Within DFT-r2SCAN, Sc4InS2 in Cmcm is found to have an avg. Bader charge (Sc) of 1.36 e, an avg. Bader charge (In) of -1.94 e and an avg. Bader charge (S) of -1.75 e.

Within DFT-r2SCAN, LiSr3IrO6 in C2/c is found to have an avg. Bader charge (Li) of 0.91 e, an avg. Bader charge (Sr) of 1.59 e, an avg. Bader charge (Ir) of 1.93 e and an avg. Bader charge (O) of -1.27 e.

Na3N in Pnma was studied in DFT-r2SCAN, where its avg. Bader charge (Na) equals 0.72 e and its avg. Bader charge (N) equals -2.17 e.

Within r2SCAN+rVV10, Fr2LiInSb2 in Ibam is found to have an avg. Bader charge (Fr) of 0.68 e, an avg. Bader charge (Li) of 0.88 e, an avg. Bader charge (In) of 0.42 e and an avg. Bader charge (Sb) of -1.33 e.

Within r2SCAN+U+rVV10, Rb2CuMnBr6 in I4/mmm is found to have an avg. Bader charge (Rb) of 0.87 e, an avg. Bader charge (Cu) of 0.82 e, an avg. Bader charge (Mn) of 1.36 e and an avg. Bader charge (Br) of -0.65 e.

Pb3As2Se6 in P-3 was studied in r2SCAN+rVV10, where its avg. Bader charge (Pb) equals 0.99 e, its avg. Bader charge (As) equals 0.48 e and its avg. Bader charge (Se) equals -0.65 e.

BaAu11In in C2/m was studied in DFT-r2SCAN, where its avg. Bader charge (Ba) equals 1.41 e, its avg. Bader charge (Au) equals -0.21 e and its avg. Bader charge (In) equals 0.90 e.

Within DFT-r2SCAN, Bi4O7 in P-1 is found to have an avg. Bader charge (Bi) of 2.13 e and an avg. Bader charge (O) of -1.22 e.

K2Ag2PuSe4 in C2/m was studied in r2SCAN+rVV10, where its avg. Bader charge (K) equals 0.81 e, its avg. Bader charge (Ag) equals 0.21 e, its avg. Bader charge (Pu) equals 1.80 e and its avg. Bader charge (Se) equals -0.96 e.

Within DFT-r2SCAN, LaIrGa in Pnma is found to have an avg. Bader charge (La) of 1.43 e, an avg. Bader charge (Ir) of -1.58 e and an avg. Bader charge (Ga) of 0.16 e.

Ca3PtAl3 in C2/m was studied in DFT-r2SCAN, where its avg. Bader charge (Ca) equals 1.34 e, its avg. Bader charge (Pt) equals -3.27 e and its avg. Bader charge (Al) equals -0.25 e.

Y3Rh2 in I4/mcm was studied in DFT-r2SCAN, where its avg. Bader charge (Y) equals 1.49 e and its avg. Bader charge (Rh) equals -2.24 e.

Within DFT-r2SCAN, La3PdGa3 in C2/m is found to have an avg. Bader charge (La) of 1.36 e, an avg. Bader charge (Pd) of -1.14 e and an avg. Bader charge (Ga) of -0.98 e.

SrPdZn2 in R3m was studied in DFT-r2SCAN, where its avg. Bader charge (Sr) equals 1.37 e, its avg. Bader charge (Pd) equals -1.11 e and its avg. Bader charge (Zn) equals -0.13 e.

Sc4NiRu in P4/mmm was studied in DFT-r2SCAN, where its avg. Bader charge (Sc) equals 1.21 e, its avg. Bader charge (Ni) equals -2.37 e and its avg. Bader charge (Ru) equals -2.47 e.

Within DFT-r2SCAN, CaPt5Sn2 in Immm is found to have an avg. Bader charge (Ca) of 1.46 e, an avg. Bader charge (Pt) of -0.63 e and an avg. Bader charge (Sn) of 0.85 e.

Within DFT-r2SCAN, AgPbSbS3 in P2_1/c is found to have an avg. Bader charge (Ag) of 0.45 e, an avg. Bader charge (Pb) of 1.10 e, an avg. Bader charge (Sb) of 1.16 e and an avg. Bader charge (S) of -0.90 e.

Within DFT-r2SCAN, CaLaGa3S7 in P2_1 is found to have an avg. Bader charge (Ca) of 1.59 e, an avg. Bader charge (La) of 2.01 e, an avg. Bader charge (Ga) of 1.33 e and an avg. Bader charge (S) of -1.09 e.

Sr5ZnIn2 in Pbam was studied in DFT-r2SCAN, where its avg. Bader charge (Sr) equals 1.17 e, its avg. Bader charge (Zn) equals -1.78 e and its avg. Bader charge (In) equals -2.04 e.

beta-SrCN2 in R-3m was studied in DFT-r2SCAN, where its avg. Bader charge (Sr) equals 1.63 e, its avg. Bader charge (C) equals 1.70 e and its avg. Bader charge (N) equals -1.67 e.

Within DFT-r2SCAN, La2Au7Zn12 in P-3 is found to have an avg. Bader charge (La) of 1.66 e, an avg. Bader charge (Au) of -1.10 e and an avg. Bader charge (Zn) of 0.36 e.

C14H14ClNO2S in P-1 was studied in r2SCAN+rVV10, where its avg. Bader charge (C) equals 0.00 e, its avg. Bader charge (H) equals 0.09 e, its avg. Bader charge (O) equals -1.39 e, its avg. Bader charge (N) equals -1.41 e, its avg. Bader charge (S) equals 3.14 e and its avg. Bader charge (Cl) equals -0.23 e.

Within r2SCAN+U, W4O10(PO4) in P2_12_12_1 is found to have an avg. Bader charge (W) of 3.23 e, an avg. Bader charge (P) of 3.93 e and an avg. Bader charge (O) of -1.20 e.

Within DFT-r2SCAN, Sc2MgGeC in P4/mmm is found to have an avg. Bader charge (Sc) of 1.61 e, an avg. Bader charge (Mg) of 1.61 e, an avg. Bader charge (Ge) of -2.27 e and an avg. Bader charge (C) of -2.57 e.

Within DFT-r2SCAN, Cs2BeF4 in Pnma is found to have an avg. Bader charge (Cs) of 0.92 e, an avg. Bader charge (Be) of 1.78 e and an avg. Bader charge (F) of -0.91 e.

Rh4Ga3Sn in I4/mmm was studied in DFT-r2SCAN, where its avg. Bader charge (Rh) equals -0.66 e, its avg. Bader charge (Ga) equals 0.62 e and its avg. Bader charge (Sn) equals 0.76 e.

NaCuO in I4/mmm was studied in DFT-r2SCAN, where its avg. Bader charge (Na) equals 0.86 e, its avg. Bader charge (Cu) equals 0.41 e and its avg. Bader charge (O) equals -1.27 e.

Within DFT-r2SCAN, La2RhPt4Sn3 in P-4m2 is found to have an avg. Bader charge (La) of 1.60 e, an avg. Bader charge (Rh) of -0.46 e, an avg. Bader charge (Pt) of -1.05 e and an avg. Bader charge (Sn) of 0.49 e.

HfZr2N4 in Cmcm was studied in DFT-r2SCAN, where its avg. Bader charge (Hf) equals 2.41 e, its avg. Bader charge (Zr) equals 2.35 e and its avg. Bader charge (N) equals -1.78 e.

La6N5 in C2/m was studied in DFT-r2SCAN, where its avg. Bader charge (La) equals 1.56 e and its avg. Bader charge (N) equals -1.83 e.

Within DFT-r2SCAN, La3Ga3Si2 in Cmcm is found to have an avg. Bader charge (La) of 1.36 e, an avg. Bader charge (Ga) of -0.65 e and an avg. Bader charge (Si) of -1.06 e.

Ra2Cu2NpSe5 in C2/m was studied in r2SCAN+rVV10, where its avg. Bader charge (Ra) equals 1.48 e, its avg. Bader charge (Cu) equals 0.36 e, its avg. Bader charge (Np) equals 1.84 e and its avg. Bader charge (Se) equals -1.10 e.